Simulation summary

We ran MS-B86bl on As replacing N (As(N)) (site 8 of 8) in ScIn3Ga4N8 in No. 6 (1 in 16) (remark: doubtful: it includes the strain energy of another functional's geometry) and found that its ΔE_sub is 0.88 eV.
When a (0 1 0) slab of Y2IrNi in No. 11 (4.1 Å film) is calculated with HISS+SOC, the computed band-gap energy is 0.00 eV.
When a (0 1 0) slab of MgCd2STe2 in No. 8 (11.0 Å film) is calculated with HSE, the computed smallest valence-to-conduction band gap at the same k-point is 2.629 eV.
We ran LDA on Se replacing Cl (Se(Cl)) (site 2 of 2) in RbCl in No. 160 (1 in 14) and found that its net spin magnetisation per cell is 1 μ_B and its largest single-site spin moment (m_max) is 0.896 μ_B.